| Crystal | Space group | Case | Method | Remark | Result |
|---|---|---|---|---|---|
| Ga<sub>2</sub>Al<sub>2</sub>PSb<sub>3</sub> | Pm | - | PBE | - | computed E<sub>g</sub> 0.00 eV |
| CsRbSiBrI<sub>5</sub> | Imm2 | +2.4% (001) biaxial strain, out-of-plane dimension fixed | PBE | - | electron effective mass 0.53 mₑ |
| Ca3CdO4 | Cmmm | -0.5% uniaxial strain along [100] | PBEsol | without LO-TO splitting | highest optical phonon frequency at Γ 469 cm-1 |
| CdZn<sub>4</sub>S<sub>5</sub> | R3m | +0.75% [0001] uniaxial strain | Stillinger-Weber (force field) | - | V/N 20.8 Å³ per atom |
| Ru<sub>3</sub>Ge | Pm-3m | - | PW91 | doubtful | max. atomic spin moment m<sub>s</sub> 0.248 μ_B |
| Ag<sub>3</sub>In | P-3m1 | -2.4% equibiaxial strain in (0001) | r2SCAN | - | strain energy 10.79 meV atom⁻¹; mean biaxial stress (tension positive) -4.009 GPa |
| CaZn<sub>3</sub>O<sub>4</sub> | P3m1 | - | SevenNet-l3i5 (machine-learned potential) | - | wavenumber of the lowest-lying optical phonon at the Brillouin zone centre (negative if imaginary) 28.81 cm-1 |
| Ba<sub>3</sub>ZrTi<sub>2</sub>O<sub>9</sub> | P4/mmm | -0.5% equibiaxial strain in (001) | PBEsol | - | V/N 13.2 Å³ per atom |
| Na4Au2SbAs | Amm2 | +0.75% biaxial strain in the (100) plane | PBE | - | V/N 25.1 Å³ per atom |
| LaFePtGa2 | I-4m2 | - | MACE-MPA-0 (machine-learned potential) | - | single-crystal elastic constant C44 30.11 GPa |
| Hf<sub>2</sub>MnNi | P4/mmm | - | MACE-MPA-0 (machine-learned potential) | - | wavenumber of the lowest-lying optical phonon at the Brillouin zone centre (negative if imaginary) 72.22 cm-1 |
| In<sub>2</sub>AlAs<sub>3</sub> | C222 | - | PBE | - | reciprocal of the direction-averaged inverse hole effective mass 0.078 mₑ |